With r²SCAN+rVV10, we obtain for the (121) face of orthorhombic Li3GaBi2 (Ibam, orthorhombic) an ionization energy of 3.79 eV.
Calculations on the (210) surface of La2HfO5 (Pnma) with r2SCAN yield an ionization energy of 5.97 eV.